[transition-state theory on rev-vdW-DF2//r2SCAN+rVV10] clean (100) facet of Cu, reaction Ru(tmm)(CO)3 → C7H5O3Ru* + H* (by C-H scission; Ru(tmm)(CO)3 = tricarbonyl(trimethylenemethane)ruthenium), 1.01 nm² periodic slab, gas held at 10 Pa (remark: this method missed its lab check on sticking probabilities; the adsorbed molecule has a nearly broken bond): Arrhenius Ea of the reaction from the adsorbed state at 250 °C = 1.53 eV, log10 of the first-order rate constant for reaction of the adsorbed species, in s⁻¹, at 250 °C = -2.0
[transition-state theory on rev-vdW-DF2//r2SCAN+rVV10] clean (0001) facet of Ru, reaction Ru(acac)3 → C15H20O6Ru* + H* (by C-H scission; Ru(acac)3 = tris(acetylacetonato)ruthenium), 1.57 nm² periodic slab, gas held at 10 Pa (remark: this method missed its lab check on sticking probabilities; crowded by its periodic images; the adsorbed molecule has a nearly broken bond): Arrhenius Ea of the reaction from the adsorbed state at 250 °C = 1.01 eV, log10 of the first-order rate constant for reaction of the adsorbed species, in s⁻¹, at 250 °C = 2.6
[transition-state theory on optB88-vdW//r2SCAN+rVV10] clean (100)-oriented TiN surface, reaction [C4H9S]* + Ru(cymene)(chd) → [C4H9S]Ru(cymene)* + chd (Ru(cymene)(chd) = (1,3-cyclohexadiene)(p-cymene)ruthenium) at a full inhibitor layer of butanethiol (bound by BuSH → C4H9S* + ½ H2; 5.6 per nm²), less one molecule per cell,, 1.78 nm² periodic slab, gas held at 10 Pa (remark: not checked against measurements; from a constrained structure, not a true saddle; its electronic state is in doubt; the reference layer relaxed to a lower form; with estimated vibrations): Arrhenius Ea of the reaction from the adsorbed state at 250 °C = 4.28 eV, log10 of the first-order rate constant for reaction of the adsorbed species, in s⁻¹, at 250 °C = -28.7, log10 of the probability of reaction per gas-surface collision at 250 °C = -39.6
[transition-state theory on r2SCAN+rVV10] amorphous HfO2 with 6.7 OH per nm², carrying the product of Mo(cht)(CO)3 → Mo(cht)(CO)2* + CO, reaction Mo(cht)(CO)2* + H2 → Mo(cht)(CO)2(H2) (which leaves the surface), 1.19 nm² cell, gas at 10 Pa (remark: not checked against measurements; a higher saddle may lie on the way; one patch of a glass that a learned potential made; the precursor's own reaction is doubtful; the reference surface relaxed to a lower form; the surface rearranged as it relaxed): Arrhenius Ea of the reaction from the adsorbed state at 250 °C = 0.81 eV, log10 of the pre-exponential factor for the reaction from the adsorbed state in s⁻¹ at 250 °C = 11.7, log10 of the first-order rate constant for reaction of the adsorbed species, in s⁻¹, at 250 °C = 3.9, log kb (base 10, backward reaction, s⁻¹) at 250 °C = 7.7, log10 of the probability of reaction per gas-surface collision at 250 °C = -9.3